Calculated properties

r²SCAN run on monoclinic ZrO₂, point defect Pb_Zr, net spin 0 μB at charge 0 and 1 μB at charge -1 (remark: one charge is never the lowest (negative U); the host also self-traps holes; such energies were too low in their lab check) finished: Eem for hole capture at q = -1 (vertical, if radiative) = 1.48 eV, vertical excitation energy from the VBM to the defect level, initial charge state 0 = 3.50 eV
ωB97M-V//ωB97X-D3(BJ) run on gas-phase ligand exchange Rh(EtCp)(chd) + Al(CH3)3 → Rh(CH3)(chd) + Al(EtCp)(CH3)2, chd: 1,3-cyclohexadiene (remark: not checked against measurements) finished: relative enthalpy ΔH of the singlet TS in step 1 of 2 at 298 K (separated reactants as zero) = 55.1 kJ mol⁻¹
r²SCAN run on wurtzite ZnO, nearest-neighbor Na_Zn–S_O pair, in its lowest form at each charge (remark: one charge would lose its carrier to a band; not checked against measurements) finished: (3+/+) transition level above the valence band = -0.18 eV, pressure coefficient of the (+3/+1) charge transition level with respect to the valence band edge = -32 meV/GPa, pressure dependence of the (+3/+1) level depth below EC, d(EC − ET)/dP = 42 meV/GPa
rev-vdW-DF2 run on reaction CoCp2* → Co(cyclo[CCHCHCHCH])(Cp)* + H* on Co/Si-terminated CoSi(100) precovered with 6.4 Cl per nm², 1.56 nm² cell (remark: this method missed its lab check on clean surfaces' barriers; includes a transfer of charge that depends on the cell, and is probably overstated) finished: activation energy from the adsorbed reactant = 0.75 eV
r²SCAN run on Rh (space group No. 225), decohesion at a (111) layer of titanium atoms substituting for rhodium, 4.0 Ti per nm² or 1 per 4 primitive cells of the plane, neutral cell, cut between atomic planes 2.19 Å apart (remark: r2SCAN probably overstates the clean faces' magnetism) finished: tensile stress across the cleavage plane when rigidly opened by 2.2 Å = 5.61 GPa
r2SCAN+rVV10 run on fluorinated monoclinic HfO2(001), with 7.6 bridging F per nm², C atom (bonded to H and 2 C) of intact adsorbed acetylacetone (enol), coverage 0.95 per nm² (remark: one of several forms of this termination; the surface is metastable, as it has a lower form) finished: carbon–hydrogen bond length = 1.08 angstrom, shortest C–C bond length = 1.38 angstrom, longest C-C bond distance = 1.41 angstrom, z coordinate relative to the highest non-hydrogen atom of the slab without adsorbate = 2.7 angstrom
r2SCAN+rVV10 with HSE06 band edges run on GeAsSe (space group Pnna), interstitial Pd (remark: a lower state may be missing; a further charge may be stable) finished: highest stable charge q = 2 e, lowest charge state that is stable = 0.00 e
PBEsol run on (Ga + Cl)-doped rutile TiO₂ (16-f.u. cell, 1 Ti replaced with Ga, 1 O replaced with Cl), lowest arrangement found, stress-free, space group Cm (remark: not checked against measurements; the rutile cell can't hold a distortion that may lower it) finished: lowest zone-center optical phonon frequency of the 48-atom cell without LO-TO splitting = 57 1/cm, highest Γ-point optical phonon frequency (48-atom cell, without LO-TO splitting) = 838 1/cm
PBEsol on HSE06 geometries run on c-In₂O₃, nearest-neighbor N_O–V_In pair, charge 0, spin 1, on the In site with 6 O at a mean 2.19 Å, about C1 symmetry, nucleus: In with 6 O at 2.12 to 2.22 Å, 4.91 Å from the atom with the most spin (remark: the isotropic part lacks core polarization) finished: indium-115 isotropic HFC constant = 17.1 MHz, ¹¹⁵In dipolar hyperfine coupling T (A∥ = A_iso + 2T) = 0.75 MHz
rev-vdW-DF2 run on Rh(CO)₂/RhAl(110) adsorption system (Al/Rh-terminated, 5.9 Al(CH₃)/nm² preadsorbed), 1.01 nm² cell finished: shortest Rh–Al bond length between adsorbate and surface = 2.54 angstrom, shortest Rh_ads–Rh_surf distance = 2.99 angstrom, intra-adsorbate Rh–C bond length = 1.89 angstrom, intra-adsorbate C–O bond length = 1.16 angstrom
r2SCAN on r2SCAN+rVV10 geometries run on bare CoSi2(111), ending in a Si-Co-Si trilayer, intact adsorbed InMe3, coverage 0.91 per nm² (remark: at best metastable, as a reacted form is lower) finished: WF after adsorption = 5.46 eV
HSE06-D3(BJ)//r2SCAN+rVV10 with a CCSD(T) cluster correction run on hydrogen-terminated Si(111) surface, reaction GeCl4(g) + H* → GeCl3* + HCl(g) (exchange with a surface group; the two bonds swap partners) at a surface Si atom, 1.15 nm² cell (remark: not checked against measurements) finished: reactant adsorption energy (negative if bound) = -0.39 eV, energy change on going from the separated reactants to the separated products = -0.32 eV, reaction energy to the adsorbed product state, referenced to the separated reactants, before desorption = -0.55 eV, energy needed to release the adsorbed product into the gas phase = 0.23 eV
r²SCAN run on indium zinc oxide (amorphous, 2 In per 1 Zn), O atom (bonded to 3 In; 1.93 Å from the defect) at interstitial H (charge -1; as a hydroxyl; nearest metals Zn at 2.4 Å, Zn at 2.5 Å, In at 2.7 Å, In at 2.8 Å and In at 3.0 Å) (remark: such values missed their lab check; a learned potential made the glass; metals trap two of the electrons, and in HSE06 such forms are almost never as stable as charge +1; includes a lasting rearrangement of the glass) finished: ¹⁷O NMR quadrupolar coupling parameter C_Q = 3.31 MHz, quadrupolar asymmetry = 0.41
transition-state theory on r2SCAN+rVV10 run on β-Si₃N₄(0001) with 6.0 × 10¹⁴ NH₂/cm² and 6.0 × 10¹⁴ NH/cm², etch step (*N)2(*NH)SiH + H2O(g) → (*N)2SiH(OH)···*NH2 (H2O adding across the Si-N back bond (to *NH)), 1.50 nm² cell (remark: this method missed its lab check on barriers) finished: base-10 logarithm of the first-order rate constant in s⁻¹ for reaction of the adsorbed reactant at 25 °C = -14.9, base-10 logarithm of the first-order rate constant in s⁻¹ for reaction of the adsorbed reactant at 250 °C = -3.1, base-10 logarithm of the first-order rate constant in s⁻¹ for reaction of the adsorbed reactant at 600 °C = 3.1
PBEsol run on a-InGaZnO₄ (6.9 OH/nm²), band of the symmetric N-C stretch of CH2 bonded to C and N (mixed with the C-C stretch of CH3 bonded to C; rock of CH3 bonded to C; the higher in wavenumber of 2 such; one mode per cell) at the reacting site before the step O-H* + O-SiH2(NEt2)* → (O)2SiH2* + HNEt2 (earlier: SiH2(NEt2)2 binds at O-H and loses NEt2 as HNEt2), 1.2 nm² cell (remark: such values missed their lab check in r2SCAN+rVV10; one small patch, and a learned potential made the glass) finished: harmonic frequency ω = 1016 1/cm
B3LYP-D4/C-PCM with 12 explicit outer waters run on [TeO(H₃SiO₄)₂(OH)₃]- (solvent: water), octahedral, singlet, ligand bound by 2 O, protonated at O ×6; ligand, in any protonation state: silicate finished: avg. d(Te–O_ligand) = 1.997 angstrom, mean Te=O distance = 1.888 angstrom, ⟨r(Te–OOH)⟩ = 1.976 angstrom, hydrogen-bond number NHB (donor: solute, acceptor: outer waters) = 6, H-bond count with outer waters (solute as acceptor) = 8
harmonic transition-state theory on RPBE//rev-vdW-DF2 run on the reaction Mo((CH3)3CN)2(N(CH3)2)2* → Mo((CH3)3CN)(N(CH3)2)2* + (CH3)3CN* on Mo(321) precovered with 7.8 H per nm², 1.67 nm² cell (remark: may be too fast, as any rise to the separated fragments isn't counted; the reactant is unbound in this method, so this means little) finished: log₁₀ of the forward rate constant kf (s⁻¹) at 200 °C = 12.8, log₁₀ of the forward rate constant kf (s⁻¹) at 300 °C = 12.8, log₁₀ of the forward rate constant kf (s⁻¹) at 400 °C = 12.9
r2SCAN on HSE06 geometries run on α-GaN, nearest-neighbor Ge_Ga–Fᵢ pair, charge +1, spin 1/2, about C1 symmetry, nucleus: Ga with 4 N at 1.94 to 2.00 Å, 1.94 Å from the atom with the most spin (remark: this charge is never the stable one; the isotropic part lacks core polarization; in a test radical the isotropic part was over 25% off the all-electron value) finished: ⁶⁹Ga isotropic hyperfine coupling = -75.9 MHz, Ga-69 dipolar hyperfine constant A_dip (A∥ = A_iso + 2A_dip) = -2.26 MHz
r²SCAN run on VC (space group No. 225), in tension along [111], other stresses relaxed (remark: run without spin, though a magnetic state lies lower at the highest stress) finished: transverse strain ε_[1-10] under an applied tensile strain of 1% = -0.2 %, transverse strain ε_[1-10] under an applied tensile strain of 2.5% = -0.6 %, transverse strain ε_[1-10] under an applied tensile strain of 5% = -1.0 %, transverse strain ε_[1-10] under an applied tensile strain of 7.5% = -1.5 %
HSE06 run on wurtzite BeO, cadmium–vacancy pair moving on the beryllium sublattice, path: the lowest for long-range travel within one plane, charge -2 (remark: a rival form or path lies close; not checked against measurements) finished: ΔVm (> 0 if the migration barrier rises under compression) = 1.0 Å³, strain derivative of the migration barrier for biaxial strain in the (001) plane (tensile positive) = 45 meV/%, lower limit over orientations of the slope of hopping barrier versus tensile strain, uniaxial loading along [100] = -18 meV/%, upper limit over orientations of the slope of hopping barrier versus tensile strain, uniaxial loading along [100] = 87 meV/%
HSE06 run on Si-site P complexed with H in the vicinity of the Si(001)–HfO₂ interface, 0.4 Å into the Si from interface 1, the upper (001) face of Si against HfO2 (remark: one site in one model; a metastable level; the passivant doesn't stay bonded at the defect; includes a wider rearrangement of the stack; this method missed its lab check) finished: E(+2/+1) − EV, with EV of Si = 1.10 eV
PBE0-D3(BJ)/SMD//B3LYP-D4 run on the aqueous oxidation of the Ge-Si bond of GeH(OH)2-SiH3 (a cluster model of SiGe) by H2SO5, 3 further explicit waters, etchant at 1 mol/L, its parts already together, multistep oxidation (remark: this method missed its lab check) finished: Gibbs free energy of association of the separated reactants into the reactant complex at 25 °C = -4.0 kJ mol⁻¹, Gibbs free energy of the first transition state (Si-O bond formation and 2 H transfers) relative to the separated reactants at 25 °C = 65.8 kJ mol⁻¹, G(INT1) − G(separated reactants) at 25 °C with the bond intact = 68.0 kJ mol⁻¹, ΔG‡ of the second TS (Ge–Si scission with H transfer, 25 °C) measured from the separated reactants = 73.5 kJ mol⁻¹, G_rel of Int2 (bond cleaved without replacement, T = 25 °C, isolated reactants as zero) = 19.4 kJ mol⁻¹, Gibbs energy of the third transition state relative to the separated reactants (Ge-O forms, O-O breaks and 3 H transfers, 25 °C) = 51.4 kJ/mol
transition-state theory with Eckart tunneling on PBE0-D3(BJ)//ωB97X-D3(BJ) run on gas-phase abstraction reaction of O atoms with Zn(C₂H₅)₂ to give Zn(CH₃CH)(C₂H₅) and OH (remark: in ωB97M-V at 300 °C it's limited by collisions, so only an upper bound; overstated, as the saddle lies below the reactants; the pair may be trapped as a complex) finished: base-10 logarithm of the limiting high-pressure rate constant k∞ in cm³ molecule⁻¹ s⁻¹ at 100 °C = -9.2, base-10 logarithm of the limiting high-pressure rate constant k∞ in cm³ molecule⁻¹ s⁻¹ at 200 °C = -9.2, base-10 logarithm of the limiting high-pressure rate constant k∞ in cm³ molecule⁻¹ s⁻¹ at 300 °C = -9.1, base-10 logarithm of the limiting high-pressure rate constant k∞ in cm³ molecule⁻¹ s⁻¹ at 400 °C = -9.1
PBE0-D3(BJ)//ωB97X-D3(BJ) run on gas-phase dissociative electron attachment e⁻ + Sc(OH)(OEt)2 → Sc(OH)(OEt) + OEt⁻ (remark: not checked against measurements) finished: 0 K thermochemical threshold energy = 3.19 eV
r2SCAN on r2SCAN+rVV10 geometries run on bare (010) surface of NiSi (space group Pnma, b < a and b < c), surface Ni atom (bonded to 4 Si, and to Zr of the adsorbate; 0.1 Å below the adsorbate-free surface's top heavy atom) beside intact adsorbed Zr(NEtMe)4, coverage 0.44 per nm² (remark: the thin slab distorts; the surface is metastable, as it has a lower form; partly dissociated, with a bond stretched by over 18%) finished: initial-state Bader charge of Ni (no core hole) = -0.69 e, final-state partial charge on Ni from Bader analysis, including the charge of the core hole = -0.28 e
r2SCAN + harmonic transition-state theory run on Mo3Si (space group Pm-3n), He migration by the interstitial mechanism, under 1 bar of He, as if the solution stayed dilute and no compound formed (remark: not checked against measurements) finished: common logarithm of the permeability coefficient in atoms per metre per second at 100 °C = -63.9, common logarithm of the permeability coefficient in atoms per metre per second at 400 °C = -28.3, common logarithm of the permeability coefficient in atoms per metre per second at 800 °C = -11.7
LAK on r2SCAN geometries run on amorphous In-Ga-Zn-O (In:Ga:Zn = 5:1:6), O atom (bonded to 4 In; 2.99 Å from the defect) at an O vacancy holding one H (charge -1; as H on metal; the missing O was bonded to 2 In and 2 Zn; nearest metals Zn at 2.0 Å, In at 2.0 Å, Zn at 2.2 Å, In at 2.4 Å and Zn at 3.1 Å) (remark: such values missed their lab check; a learned potential made the glass; it may ionize in a larger cell; metals trap two of the electrons, and in HSE06 such forms are almost never as stable as charge +1) finished: ¹⁷O NMR quadrupolar coupling parameter C_Q = -3.58 MHz
harmonic transition-state theory on rev-vdW-DF2 run on reaction NiCpN* → Ni(Cp)* + N* on Al-terminated Ni2Al3(10-11) (remark: this method missed its lab check on barriers) finished: log₁₀ of the forward rate constant kf (s⁻¹) at 200 °C = 8.0, log₁₀ of the forward rate constant kf (s⁻¹) at 300 °C = 8.9, log₁₀ of the forward rate constant kf (s⁻¹) at 400 °C = 9.5, log10 of the backward rate constant in site⁻¹ s⁻¹ at 300 °C and unit coverages = -6.3
r2SCAN+rVV10 run on CdF₂(111), ligand transfer F* + TiCl4 → Cl* + TiFCl3, which hands Cl to a top Cd atom (originally bonded to 7 F), 1.50 nm² cell finished: zero-point correction to the activation barrier from the adsorbed state = 0.00 eV, zero-point energy correction to the transition-state energy, relative to the separated reactants = 0.03 eV, zero-point energy contribution to the adsorption energy prior to reaction = 0.04 eV, ZPVE correction to ΔE_rxn (separated products relative to separated reactants) = 0.01 eV
r²SCAN run on indium gallium oxide (amorphous, 2 In per 1 Ga), O atom (bonded to 2 In and 1 Ga; 3.99 Å from the defect) (the higher in shift of 2 such) at an O vacancy holding one H (charge -1; as H on metal; the missing O was bonded to 4 In; nearest metals In at 2.0 Å, In at 2.2 Å, In at 2.4 Å, In at 2.6 Å and Ga at 3.4 Å) (remark: not checked against measurements; a learned potential made the glass; it may ionize in a larger cell; metals trap two of the electrons, and in HSE06 such forms are almost never as stable as charge +1; includes a lasting rearrangement of the glass; without the cell's charged background, about 0.2 eV higher per unit of positive charge; with the core hole its sign may differ) finished: O 1s binding energy shift in the initial-state approximation, relative to the O mean in the pristine film = 0.27 eV, initial-state chemical shift of the O 1s XPS binding energy from the same atom's defect-free value = -0.06 eV
r²SCAN run on indium gallium oxide (amorphous, 3 In per 1 Ga), In atom (bonded to 5 O and 1 H; to 6 O without the defect; 2.17 Å from the defect) at an O vacancy holding two H (charge +2; as one H on metal and a hydroxyl; the missing O was bonded to 3 In and 1 Ga; nearest metals Ga at 2.0 Å, In at 2.1 Å, In at 2.2 Å, In at 2.4 Å and In at 3.6 Å) (remark: not checked against measurements; a learned potential made the glass; without the cell's charged background, about 0.2 eV higher per unit of positive charge; with the core hole its sign may differ) finished: In 1s binding energy shift in the initial-state approximation, relative to the In mean in the pristine film = 0.25 eV, initial-state chemical shift of the In 1s XPS binding energy from the same atom's defect-free value = 0.51 eV
ωB97M(2) with measured sublimation enthalpies and rev-vdW-DF2's formation energy of the solid run on the reaction 5 TiF4(g) + 13 SiH3CH3(g) → Ti5Si3(s) + 10 SiH2F2(g) + 3 H2(g) + 13 CH4(g) (remark: the same calculation in ωB97M-V missed its lab check) finished: enthalpy of reaction at 298 K = -9.06 eV